Computed values

Crystal; Space group; Case; experimental value; Method; Enthalpy of formation [eV per atom]
LaB2N3; C2221; -; -; r2SCAN+rVV10; -1.52
BaThPt₂; Pmmn; -; -; r2SCAN+rVV10; -1.07
Ni2Cu5Zn4; Immm; -; -; r²SCAN; -0.13
Hg2Ta2O7; Fd-3m; -; -; r²SCAN; -2.15
α-strontium orthophosphate; -; -; formation enthalpy -985.4 kcal/mol (298 K); r²SCAN; -3.16
UFeB4; Cmmm; -; -; r²SCAN; -0.50
Li3OCl; Pm-3m; -; -; r2SCAN+rVV10; -2.03
SrNd4S5F4; P4/nmm; -; -; r²SCAN; -3.19
ZrSBr; Pmmn; -; -; rev-vdW-DF2; -1.62
Tl₃ZnF₅; P4̄3m; -; -; r²SCAN; -2.05
cubic SrF2; Fm-3m; -; formation enthalpy -289 kcal/mol (298 K); r2SCAN+U; -4.25
SrThSb; P4/nmm; -; -; r2SCAN+rVV10; -0.85
RbLaV₂O₇; P6₃/mmc; -; -; r²SCAN; -2.89
TaPtAl; F4̄3m; -; -; r²SCAN; -0.78
NaAcPo₂; R3̄m; -; -; r2SCAN+rVV10; -1.40
Ca₂TeI₂; R3̄m; -; -; r2SCAN+rVV10; -1.88
BiCuW₂O₈; P1̄; -; -; r2SCAN+rVV10; -1.92
BaPdH; Cmcm; -; -; r²SCAN; -0.44
ScFeSi; Pnma; spin-paired calculation; -; r²SCAN; -0.51
YMo2; Fd-3m; -; -; PBE; 0.11
TiSnO₃; R3̄c; -; -; r²SCAN; -2.36
La3Ni7B2; R-3m; -; -; r²SCAN; -0.36
CsAs4O6I; P6/mmm; -; -; optB86b-vdW; -1.39
LaAl₃Ge; I4mm; -; -; PBE; -0.39
Li₄OI₂; I4/mmm; -; -; r²SCAN; -1.61
IrSnSb; F4̄3m; -; -; r²SCAN; -0.23
beryllium hydroxide; P2₁2₁2₁; -; formation enthalpy -904 kJ/mol, or -1.87 eV/atom (298 K); r2SCAN+rVV10; -1.85
Ag11As; C2/m; -; -; PBEsol; 0.02
Rb₂Ba₂Te₃; I2₁3; -; -; r²SCAN; -1.68
parascandolaite (potassium magnesium trifluoride); -; -; -; r²SCAN; -3.58
Ag₂MgBr₄; Fd3̄m; -; -; r2SCAN+rVV10; -0.92
CsSrPd₃Sb₃; C2/m; -; -; r²SCAN; -0.71